Computed values

compound & space group & functional & remark & maximum zone-center phonon frequency (no LO-TO splitting) [1/cm] \\
\hline
SrZnOSe & Cmc21 & r2SCAN & without LO-TO splitting & 540 \\
half-Heusler TiPtSn & - & r2SCAN & without LO-TO splitting & 217 \\
Dy$_{2}$Fe$_{2}$Si$_{2}$C & C2/m & r2SCAN & without LO-TO splitting & 833 \\
Ca$_{4}$SnTe$_{5}$ & I4/mmm & r2SCAN+rVV10 & without LO-TO splitting & 190 \\
BaZnO2 & Cmcm & r2SCAN & without LO-TO splitting & 645 \\
ScV$_{3}$O$_{9}$ & C2/c & r2SCAN & without LO-TO splitting & 1037 \\
EuIrP & P2$_{1}$3 & r2SCAN & without LO-TO splitting & 424 \\
Cu2SO4 & Fddd & r2SCAN+rVV10 & without LO-TO splitting & 1121 \\
NiMn2O8 & P-3 & r2SCAN+U+rVV10 & without LO-TO splitting & 1048 \\
4H-BaSrMn$_{2}$O$_{6}$ & - & r2SCAN+U & without LO-TO splitting & 771 \\
LiZr$_{2}$(AsO$_{4}$)$_{3}$ & R$\bar{3}$c & r2SCAN & has imaginary modes; without LO-TO splitting & 1013 \\
Sr2ZrTe4 & Pbam & r2SCAN+rVV10 & has imaginary modes; without LO-TO splitting & 202 \\
Y$_{3}$Ag$_{3}$TiS$_{8}$ & R$\bar{3}$m & r2SCAN & has imaginary modes; without LO-TO splitting & 301 \\
Ba$_{2}$NiIrO$_{6}$ & Fm$\bar{3}$m & r2SCAN+U & without LO-TO splitting & 730 \\
RbCu$_{2}$VS$_{4}$ & Ama2 & r2SCAN & without LO-TO splitting & 484 \\
2H-niobium diselenide & - & r2SCAN+rVV10 & without LO-TO splitting & 302 \\
Zr$_{2}$TiPt$_{4}$Sb$_{4}$ & I$\bar{4}$2m & r2SCAN & without LO-TO splitting & 258 \\
chromium(II) iodide (CrI$_{2}$) & C2/m & r2SCAN+U+rVV10 & without LO-TO splitting & 234 \\
MnP$_{2}$O$_{8}$ & C2/c & r2SCAN+U & without LO-TO splitting & 1134 \\
CaIrAsO$_{6}$ & P$\bar{3}$1c & r2SCAN & has imaginary modes; without LO-TO splitting & 723 \\
Cs2TlInBr6 & Fm-3m & r2SCAN+rVV10 & has imaginary modes; without LO-TO splitting & 179 \\
C3H8CaNO7P & P21 & r2SCAN+rVV10 & without LO-TO splitting & 3509 \\
ruthenium monoboride (RuB) & Immm & r2SCAN & without LO-TO splitting & 797 \\
magnesium hydrogen sulfate (Mg(HSO$_{4}$)$_{2}$) & P2$_{1}$/c & r2SCAN & without LO-TO splitting & 3342 \\
ZnSO4 & F-43m & r2SCAN & has imaginary modes; without LO-TO splitting & 1173 \\
Ba$_{2}$SnF$_{8}$ & C2/m & r2SCAN & without LO-TO splitting & 595 \\
Fe$_{2}$Pt$_{2}$O$_{7}$ & Fd$\bar{3}$m & r2SCAN+U & without LO-TO splitting & 777 \\
NbIrSe$_{4}$ & Cm & r2SCAN+rVV10 & without LO-TO splitting & 324 \\
δ-ZnAu2(CN)4 & C2/c & r2SCAN & without LO-TO splitting & 2264 \\
InAlSb$_{2}$ & I$\bar{4}$2d & r2SCAN+rVV10 & without LO-TO splitting & 318 \\
NiHfCl$_{6}$ & P$\bar{3}$1c & r2SCAN+U+rVV10 & without LO-TO splitting & 337 \\
niobium pentafluoride (NbF$_{5}$) & Pmc2$_{1}$ & r2SCAN+rVV10 & without LO-TO splitting & 761 \\